Simulation summary

DD-PBE0 on HSE06 geometries gives Si at the Hf position complexed with Ti at the Hf position in monoclinic HfO2 (charge +1, spin 1/2, about C1 symmetry, nucleus: Ti with 6 O at 1.81 to 2.28 Å, part of the defect, 3.16 Å from the atom with the most spin) (remark: transition-metal guests' couplings missed their lab check; a lower, rearranged state exists) a ⁴⁷Ti isotropic hyperfine coupling constant of 0.17 MHz and a ⁴⁷Ti anisotropic hyperfine coupling b (A∥ = a + 2b) of -0.09 MHz. r2SCAN+rVV10 gives the removal of one surface atom as TaO2(g) on bare Ta(110) following oxygen adsorption, 19.6 × 10¹⁴ cm⁻² O added (surface area of 0.92 nm² per cell) (remark: not checked against measurements; a rebuilt layer, which a real surface needn't reach; an upper bound) a lowest-energy removal cost among the sites examined, any ligands taken off the surface of 10.15 eV. RPBE//rev-vdW-DF2 predicts that the reaction Ru(CH3)Cp(CO)2* → Ru(CH2)Cp(CO)2* + H* on Ru(0001) precovered with 1.9 (Cp) per nm² (1.59 nm² cell) (remark: the reactant is unbound in this method, so this means little) has a forward barrier Ea,fwd, referenced to the adsorbed reactant of 0.61 eV. LAK on r2SCAN geometries gives an O atom (bonded to 2 Ga and 1 Zn at 1.87 to 1.90 Å) in a-InGaZnO (In:Ga:Zn = 1:4:1) (quenched structure 5, no defects) (remark: such values missed their lab check; a learned potential made the glass) an oxygen-17 quadrupolar coupling C_Q of 6.49 MHz. rev-vdW-DF2//r2SCAN+rVV10 predicts that the reaction O-H* + Sn(NMe2)4 → O-Sn(NMe2)3* + HNMe2 (first ligand exchange) on hydroxylated monoclinic ZrO2(-111), with 4.5 bridging OH per nm² (1.33 nm² cell) (remark: not checked against measurements) has a final-state energy with the by-product desorbed, referenced to the isolated reactants of -1.56 eV, an overall reaction energy at the most favourable site found (isolated reactants → isolated products) of -2.40 eV, an energy change on going from infinitely separated reactants to surface-bound products, before any desorb of -2.01 eV and an E_des of the gas-phase product of 0.45 eV. HSE06 ΔSCF on r2SCAN+rVV10 geometries predicts that a surface O atom (bonded to 4 Mg, and to N of the adsorbate; 0.6 Å above the adsorbate-free surface's top heavy atom) beside reacted NF3 (split into FN (on Mg and O) and 2 × F (on Mg)) on pristine MgO (100) facet (coverage 0.71 × 10¹⁴ cm⁻²) (remark: its lab check passed, but had no case like this; other products may be lower; less sure, as electrons probably drifted into a level that the hole pulls down) has a BE(O 1s) relative to E_vac of the surface prior to adsorption (single-line experimental calibration) of 539.18 eV and an EB(O 1s) − EB(substrate O 1s) of 5.48 eV. HSE06-D3(BJ)//r2SCAN+rVV10 predicts that the etch step (*N)3SiF + HCl(g) → (*N)2SiClF + *NH (HCl breaking the Si-N back bond) on NH2/NH-terminated a-Si3N4 (4.3 NH2 nm⁻², 4.3 NH nm⁻²) (at the Si atom initially bonded to one F (1.60 Å) and three N (1.73, 1.76, 1.78 Å), 1.73 Å bond cleaved, 1.16 nm² surface cell) (remark: one patch of a glass that a learned potential made; one site of one small amorphous model; the surface is metastable, as it has a lower form) has a theoretical HOMO–LUMO gap of the thin slab before the step, including surface states of 4.57 eV, an E_HOMO (slab, before reaction, vs. vacuum) of -5.57 eV and an E_LUMO − E_vac of the slab before reaction of -1.00 eV. PBEsol predicts that substitutional Mo at the Σ5(210)[001] symmetric tilt grain boundary in fcc Cu (one Mo per 0.14 nm² of grain boundary, 0 K tensile test along the boundary normal without Poisson contraction, 30-site bicrystal, smallest width 3.6 Å, boundary separation 12 Å, strain referenced to the pristine bicrystal length, tensile positive) (remark: not fully relaxed) has a σn at ε = 33% of 16.2 GPa. RPBE + harmonic transition-state theory on rescaled r2SCAN geometries and vibrations gives an extra B atom in amorphous Ti37Al27C36 (mean over cells, no tunneling) (remark: not checked against measurements; a most stable site has a host atom moved to another place, and a lower one may have been missed; for H in metallic glasses such barriers are mostly above the measured ones; a learned potential made the glass; may be off by several orders of magnitude) a decimal logarithm of diffusivity D in m²·s⁻¹ at T = 25 °C of -44.3, a decimal logarithm of diffusivity D in m²·s⁻¹ at T = 100 °C of -36.7 and a decimal logarithm of diffusivity D in m²·s⁻¹ at T = 400 °C of -23.2. HSE06 on r2SCAN geometries predicts that an interstitial Fe atom in amorphous hydrogenated silicon nitride, a-SiN:H, containing 20 at.% H (charge state q = +1, electron chemical potential at midgap, average over the cells' most stable sites) (remark: not checked against measurements; the glass is a bond-switching model; the glass settled further in some cells) has a solution energy relative to an isolated Fe atom of -1.72 eV. PBEsol on r2SCAN geometries gives indium impurity atoms dissolved in Ti2N [P4_2/mnm, no. 136] (element-rich limits at μi = μi(pure element) or where a vacancy formation energy reaches zero, other compounds neglected) (remark: not checked against measurements; a lower, disordered structure isn't counted; this route is in doubt) an activation energy for interstitial diffusion at equilibrium under Ti-rich conditions, referenced to the most stable site of 2.86 eV and an activation energy for interstitial diffusion at equilibrium under N-rich conditions, referenced to the most stable site of 5.07 eV. HISS gives interstitial H in amorphous InGaZnO4 of low density (5.24 g/cm³) (remark: a learned potential made the glass; the activation energy is too high, to judge by measurements) a standard deviation over samples of the long-range migration barrier from the deepest site, charge +1 of 0.16 eV. HSE06-D3(BJ)//r2SCAN+rVV10 with a ωB97M-V cluster correction gives the etch step (*Ge)GeBr3 + HF(g) + H2O(g) → *GeH + GeBr3F(g) + H2O(g) (HF breaking the last Ge-Ge back bond, with H2O as the proton's relay) on Ge(111), with one H on each top Ge atom (1.25 nm² cell) (remark: r2SCAN+rVV10 missed its lab check on barriers; a lower path may exist) an energy barrier from the adsorbed reactants to the transition state of 2.92 eV, an ETS (relative to separated reactants) of 2.20 eV and an Ea,rev (from adsorbed products) of 2.14 eV. r2SCAN+rVV10 with HSE06 band edges gives As at the Sb position in stibnite Sb2S3 (4c Wyckoff site, 5 S neighbors at an average of 2.70 Å, chemical potentials referenced to the elemental phases (Δμi = 0)) (remark: not checked against measurements) a defect formation energy at mid-gap of 0.48 eV and a most stable charge state with the Fermi level at midgap of 0.00 e. HSE06 predicts that Ga on Al's site next to a vacancy of O in α-Al2O3 [R-3c] (net spin 0 μB at charge +2 and 1 μB at charge +1, in a metastable form at charge +1) (remark: one charge is never the lowest (negative U); such values missed their lab check) has a Franck–Condon relaxation energy in charge state +2 after a vertical transition from charge state +1 of 1.51 eV, a Huang–Rhys factor in charge state +2, starting from the geometry of charge state +1 of 26, an effective phonon energy ħΩ in charge state +2, along the +2/+1 configuration coordinate of 50 meV, a Franck–Condon relaxation energy in charge state +1 after a vertical transition from charge state +2 of 1.52 eV, a Huang–Rhys factor in charge state +1, starting from the geometry of charge state +2 of 26 and an effective phonon energy ħΩ in charge state +1, along the +2/+1 configuration coordinate of 50 meV. PBE0-D3(BJ)/SMD//B3LYP-D4 predicts that Si–N bond cleavage in the silicon nitride cluster model Si(NH2)F2-N(SiH3)2 by HF with H3PO4 in aqueous solution (with 3 extra water molecules treated explicitly, 1 mol L⁻¹ preassembled etchant, via an associative pathway) (remark: this method missed its lab check; in ωB97M-V/SMD it lies below a neighboring minimum, so is no barrier from that side) has a relative free energy of TS3 (2 H transfers, 25 °C, isolated reactants = 0) of -43.7 kJ/mol. r2SCAN+rVV10 on rescaled r2SCAN geometries gives oxygen trapped by the nitrogen vacancy in ZrN [Fm-3m, no. 225] (remark: not checked against measurements) a log₁₀(N_vac/N_host) for a trapped O fraction of 0.5 at T = 100 °C of -56.3, a log₁₀(N_vac/N_host) for a trapped O fraction of 0.5 at T = 400 °C of -31.5 and a log₁₀(N_vac/N_host) for a trapped O fraction of 0.5 at T = 800 °C of -20.0. HSE06 (partly with r2SCAN force constants) + T-matrix gives Co on C's site in 3C-SiC [F-43m] (charge +2, 1 unpaired electron, Co relaxed off the site, like an interstitial beside a vacancy) (remark: not checked against measurements; the defect's scattering is probably a little low; a charged defect's resonance can depend on the cell's size; leaves out scattering by the defect's spin or reorientation; from a small supercell, whose images affect the defect strongly; rough, as a distortion around the defect is nearly unstable) a lowest resonant phonon-scattering frequency, sharp or broad, from the scattering phase shifts of 2.8 THz. HSE06 gives a Si dangling bond back-bonded to three Si atoms near the HfO2/Si(001) interface (0.6 Å into the Si from interface 1, the upper (001) face of Si against HfO2, total charge 0, reaction: Si-H + HF → Si-F + H2) (remark: one path at one site in one model; an end point may not be fully relaxed; more than one step, with one saddle converged; the path dips below its end; not checked against measurements) a reverse energy barrier of 1.71 eV. RPBE on rescaled r2SCAN geometries gives cleavage through a sheet of interstitial H in the (111) plane of Ir [Fm-3m] (5.21 H per nm² or 1 per 3 primitive cells of the plane, neutral cell, cut between atomic planes 2.22 Å apart) (remark: not checked against measurements) a change in the work of rigid separation from the pure host value, per hydrogen atom of -1.29 eV, an ideal cleavage strength (rigid separation, estimated at the opening where the r2SCAN stress peaks) of 30.2 GPa and a relative change in peak traction compared with the pure crystal, estimated at the r2SCAN peak opening of -19.7 %. r2SCAN+rVV10 gives the reaction Si-H + H2 → Si-H + H2 of one molecule with one Si-H bond in hydrogenated amorphous silicon carbon nitride (SiCN:H) with 21 at.% H (model composition Si46N32C26H28) (at one 1.46 Å bond picked as typical, with the attacked Si bonded to 1 H and 3 N, and the leaving H to 1 Si, in the product) (remark: the glass is a bond-switching model) a net charge on the attacked Si by Bader partitioning of 2.98 e and a Bader charge on the attacking H atom of the molecule of -0.67 e. r2SCAN on r2SCAN+rVV10 geometries predicts that an N atom (bonded to H, C and Si, and to Si of the surface) of intact adsorbed SiH2(NHtBu)2 on surface of dried amorphous SiO2, with exposed Si atoms under strain and 1.4 free OH per square nanometre (coverage 0.69 × 10¹⁴ cm⁻²) (remark: one small patch, and a learned potential made the glass; the surface is metastable, as it has a lower form) has an initial-state Bader charge of N (no core hole) of -1.60 e, a Bader charge on core-ionised N, counting the hole's positive charge of -1.45 e and a change in adsorbate Bader electron population from the ground state to the core-hole state (overestimates electron transfer) of 0.15. HSE06 on r2SCAN+rVV10 geometries predicts that zinc and tungsten co-doped ZrO2, monoclinic P21/c polymorph, 3.12% and 3.12% of cation sites respectively (0 GPa, Zr30ZnWO64 quasirandom supercell, single configuration) (remark: not checked against measurements) has a shift of the highest occupied level from its position in the polar Pca2_1 phase, using anion alignment of -0.02 eV and a CBM position referenced to the CBM of the polar Pca21 phase, using anion alignment of -0.10 eV. HSE06 on r2SCAN geometries predicts that an O atom (bonded to 3 In and 1 Ga; 3.31 Å from the defect) at interstitial H (charge -1; as a hydroxyl; nearest metals In at 2.8 Å, In at 2.9 Å, Ga at 2.9 Å, In at 3.0 Å and In at 3.1 Å) in amorphous ternary oxide containing indium and gallium in a mole ratio of 2 to 1 (remark: such values missed their lab check; a learned potential made the glass; metals trap two of the electrons, and in HSE06 such forms are almost never as stable as charge +1; includes a lasting rearrangement of the glass) has an oxygen-17 quadrupolar coupling C_Q of 2.99 MHz. r2SCAN with HSE06 band edges predicts that an Au interstitial defect in wurtzite BeO [P6_3mc, no. 186] (atoms exchanged with reservoirs of the pure elements) (remark: a lower state may be missing; not checked against measurements) has a defect formation energy at mid-gap of 12.46 eV and a most stable charge state with the Fermi level at midgap of 1 e. r2SCAN-D4//ωB97X-D3(BJ) gives the protolytic elimination of CH4 from Sn(CH3)3(NH2) + NH3 to form Sn(CH3)2(NH2)2 in the gas phase (remark: the same calculation in ωB97M-V missed its lab check on activation energies) an enthalpy of the singlet transition state relative to the separated reactants at 298 K of 141.6 kJ/mol. r2SCAN predicts that Sn on La's site in hexagonal La2O3 [P-3m1] (net spin 0 μB at charge -1 and 1 μB at charge -2, in a metastable form at charge -1) (remark: one charge is never the lowest (negative U); one charge would lose its carrier to a band) has a ΔQ (-1/-2) of 8.97 amu^½ Å and a maximum displacement of any atom between the q = -1 and q = -2 geometries of 0.59 Å. r2SCAN ΔSCF on r2SCAN+rVV10 geometries predicts that a surface Ga atom (bonded to 3 N, and to Mo of the adsorbate; level with the adsorbate-free surface's top heavy atom) beside intact adsorbed Mo(CO)6 on bare GaN(10-10) (coverage 1.01 per nm²) (remark: its lab check passed, but had no case like this; its calibration, in a metal, may not carry over) has a BE(Ga 2p3/2) relative to E_vac of the surface prior to adsorption (single-line experimental calibration) of 1122.53 eV. PBEsol on HSE06 geometries predicts that Ge at the Al position complexed with Ti at the Al position in wurtzite AlN (charge +1, spin 1/2, about Cs symmetry, nucleus: Ti with 4 N at 1.95 to 2.11 Å, part of the defect and with the most spin) (remark: transition-metal guests' couplings missed their lab check; the orbital term is left out, and may be large) has a ⁴⁷Ti anisotropic hyperfine coupling b (A∥ = a + 2b) of 13.4 MHz. harmonic transition-state theory on RPBE//rev-vdW-DF2 predicts that MoBr2* → MoBr* + Br* on the Si-terminated (10-11) surface of hexagonal MoSi2 (remark: the surface itself rearranges) has a log10 of the backward rate constant in site⁻¹ s⁻¹ at 300 °C and unit coverages of 7.3. ωB97M-V//r2SCAN+rVV10 predicts that the ligand transfer F* + AlCl(CH3)2 → Cl* + AlF(CH3)2, which hands Cl to a top Zn atom (originally bonded to 5 F; already with 1 Cl in place of as many F) on ZnF2(110) (1.65 nm² cell) (remark: not checked against measurements; other bonds change too; the product has a lower form) has an energy change of reaction, separated reactants to products after desorption of 0.42 eV and a desorption energy of the volatile product of 2.19 eV. r2SCAN+rVV10 predicts that polar orthorhombic (Pca21) Hf0.5Zr0.5O2 with Mg on 6.25% of the cation sites and compensating vacancies on 3.12% of the O sites ((001) film at -2% biaxial strain, one quasi-random Hf15Zr15Mg2O62 cell, lowest unconstrained path found for polarization reversal in 32 formula units) has a VTS per cation of 32.47 Å³ and a theoretical band gap (at the transition state) of 4.42 eV.